First-principles data

- Ge(100)-2×1 covered by OH and H (one each per dimer), same-side OH arrangement along the dimer row, reaction O-H* + Sn(NMe2)4 → O-Sn(NMe2)3* + HNMe2 (first ligand exchange), 1.28 nm² slab cell: r²SCAN+rVV10 d_Sn-O (new bond, final state) 1.96 angstrom